Calculated properties

[HSE06 with spin-orbit coupling where it matters, averaged at 300 K, over all directions] CuHgInTe₃ (space group C222₁), carriers: holes: direction-averaged hole mass from HSE06 = 0.45 mₑ
[r²SCAN+rVV10] Ba₂PdZn (space group R3m), (0001)-oriented surface: surface energy σ = 0.30 J/m²
[r2SCAN meta-GGA] Cs₃Ca₂F₇ (space group I4/mmm): shear elastic modulus = 20 GPa, E = 52 GPa
[r²SCAN+rVV10] 3R delafossite YCuO₂: atomic volume = 15.2 A^3/atom